First-principles data

With PET-OMat-S (machine-learned potential), we obtain for the (111) cubic Ti₆Ga₂C surface [No. 225] (d_slab = 4.7 Å) a γ_surf of 1.64 J/m^2. With TM, we obtain for the (100) tetragonal MgZn₂Al₂ surface [No. 139] (d_slab = 11.6 Å) (remark: doubtful: it includes the strain energy of another functional's geometry) a γ_surf of 1.27 J/m^2. Calculations on the (110) monoclinic Rb₂VF₂Cl₄ surface [No. 12] (d_slab = 22.4 Å) with LDA+U (remark: doubtful: it includes the strain energy of another functional's geometry) yield a γ_surf of 0.13 J/m^2. With DFT (r2SCAN), we obtain for the (11-20) hexagonal SrIn₂N₂ surface [No. 194] (d_slab = 7.0 Å) a γ_surf of 1.11 J/m^2. With hybrid DFT (HSE06), we obtain for the (100) surface of Ti3Ga [Pmmn] (9.2 Å film) (remark: doubtful: it includes the strain energy of another functional's geometry) a γ_surf of 2.12 J/m^2. With DFT (r2SCAN), we obtain for the (010) orthorhombic Cs₂PdAuO₄ surface [No. 38] (d_slab = 7.8 Å) a γ_surf of 0.20 J/m^2. Calculations on the (100) tetragonal MgZnO₂ surface [No. 115] (d_slab = 4.9 Å) with r2SCAN+D3(BJ)-ATM yield a γ_surf of 1.50 J/m^2. Calculations on the (100) surface of Ca2CdAsSb [Cmc21] (8.8 Å film) with HSEsol (remark: doubtful: it includes the strain energy of another functional's geometry) yield a γ_surf of 0.83 J/m^2. Calculations on the (0001) phenacite-type trigermanium tetranitride surface (d_slab = 7.7 Å) with LAK (remark: doubtful: it includes the strain energy of another functional's geometry) yield a γ_surf of 2.30 J/m^2. Calculations on the (11-20) surface of Cd4ZnS4Se [R3m] (6.1 Å film) with hybrid DFT (HSE06) yield a γ_surf of 0.42 J/m^2. With r2SCAN+rVV10, we obtain for the (311) L12 TiCo₃ surface [No. 221] (d_slab = 4.3 Å) (remark: doubtful: it includes the strain energy of another functional's geometry) a γ_surf of 2.81 J/m^2. Calculations on the (010) orthorhombic Hf₂ZrIrAu₂Al₃ surface [No. 38] (d_slab = 17.5 Å) with WC (remark: doubtful: it includes the strain energy of another functional's geometry) yield a γ_surf of 2.08 J/m^2. Calculations on the (10-10) trigonal La₂Pd₆Al surface [No. 164] (d_slab = 14.9 Å) with DFT (r2SCAN) yield a γ_surf of 1.34 J/m^2. Calculations on the (100) tetragonal In₄AlPAs₄ surface [No. 119] (d_slab = 6.3 Å) with DFT (r2SCAN) yield a γ_surf of 0.69 J/m^2. With r2SCAN+rVV10, we obtain for the (100) surface of V5Ir [Cmmm] (4.3 Å film) a γ_surf of 3.22 J/m^2. Calculations on the (001) clinopyroxene NaScGe₂O₆ surface (d_slab = 8.0 Å) with DFT-PBEsol yield a γ_surf of 1.15 J/m^2. Calculations on the (11-20) rhombohedral AgAl₇ surface [No. 166] (d_slab = 5.7 Å) with DFT-PBEsol yield a γ_surf of 1.07 J/m^2. With HSE12s+SOC, we obtain for the (110) surface of Sc3RhAu2 [P4/mmm] (9.3 Å film) (remark: doubtful: it includes the strain energy of another functional's geometry) a γ_surf of 1.30 J/m^2. With DFT (r2SCAN), we obtain for the (110) cubic LiZrPtGa surface [No. 216] (d_slab = 6.7 Å) a γ_surf of 1.69 J/m^2. With SCAN+rVV10, we obtain for the (100) tetragonal ScAsS surface [No. 129] (d_slab = 7.3 Å) (remark: doubtful: it includes the strain energy of another functional's geometry) a γ_surf of 0.88 J/m^2. Calculations on the (110) cubic MnPd₂In surface [No. 225] (d_slab = 6.7 Å) with SevenNet-0 (machine-learned potential) yield a γ_surf of 0.94 J/m^2. Calculations on the (110) surface of TaW2Mo [P4mm] (4.5 Å film) with EAM (force field) yield a γ_surf of 2.30 J/m^2. Calculations on the (110) tetragonal TiTa₂ surface [No. 139] (d_slab = 7.0 Å) with r2SCAN+SOC yield a γ_surf of 2.34 J/m^2. With SOGGA, we obtain for the (110) surface of TaNb2W8 [C2/m] (9.3 Å film) (remark: doubtful: it includes the strain energy of another functional's geometry) a γ_surf of 4.18 J/m^2.